Crystal & System & Functional & Remark & Bader charge of the reacting W atom at the transition state [e] & Bader charge of the reacting C atom at the transition state [e] & Bader charge of the reacting H atom at the transition state [e] \\
\hline
clean W(110) surface & reaction HfCp(NMe2)3 → C11H22HfN3* + H* (by C-H scission; HfCp(NMe2)3 = (cyclopentadienyl)tris(dimethylamido)hafnium) at a full inhibitor layer of hexafluoroacetylacetone (enol) (bound by Hhfac → C5HO2F6* + ½ H2; 2.0 per nm²), less one molecule per cell,, slab cell with a surface area of 1.48 nm² & r²SCAN+rVV10 & an unconfirmed saddle & 0.28 & -0.58 & -0.09 \\